Calculated properties

1. UP2O8Cl [C2/m]: r2SCAN net moment 0.0 μB per atom